Calculated properties

yttrium sesquioxide (R3̄c) by HSE06@PBE → calculated smallest direct gap 6.299 eV [experiment: Y2O3 (Ia-3): band gap 5.6 eV (approximate value)]
CdHgS₂Se₂Sn (C2) by HSE06@PBE → calculated smallest direct gap 1.638 eV